First-principles data

compound, symmetry, system, functional, remark, γ_surf [J m⁻²], measured
HfNF, Pmn21, "(100) surface, 6.6 Å film", DFT-PBEsol, doubtful: it includes the strain energy of another functional's geometry, 1.67, -
hexagonal close-packed Al (11-20) surface, -, 8.5 Å thick film, PET-OMat-S (machine-learned potential), -, 0.87, Al (Fm-3m): mean surface energy 1.14 J/m² (in ultra high vacuum or helium)